Calculations on the reaction O-H* + Mo(MeCp)(CO)2(NO) → O-Mo(CO)2(NO)* + MeCpH (Mo(MeCp)(CO)2(NO) = dicarbonyl(methylcyclopentadienyl)(nitrosyl)molybdenum) on amorphous SiO$_{2}$ with 4.1 OH/nm² (at a gas pressure of 10 Pa, in a 1.45 nm² simulation cell) with transition-state theory on r²SCAN+rVV10 (remark: not checked against measurements; one patch of a glass that a learned potential made; the slab has a lower form) yield an Arrhenius desorption energy E$_{des}$ of the gaseous product, T = 250 °C of 0.88 eV, a lg(A/s⁻¹), desorption of the gaseous product, T = 250 °C of 17.6 and a common logarithm of k$_{des}$ in s⁻¹ for the volatile product at 250 °C of 9.1.